DFT results

With r2SCAN+rVV10, we obtain for CH4 on GaN(0001) with one in four top Ga atoms left bare and the other three H-capped (coverage 0.95 per nm², intact) (remark: the slab has an unscreened polarization field) a nearest nonbonded approach of adsorbate C to surface Ga of 2.68 Å and a maximum adsorption-induced C–H bond length change of 0.005 Å.
With r2SCAN+rVV10, we obtain for CH4 adsorbed on bare GaSb(110) (coverage 0.63 per nm², intact) a nearest nonbonded approach of adsorbate C to surface Ga of 3.29 Å and a maximum adsorption-induced C–H bond length change of 0.004 Å.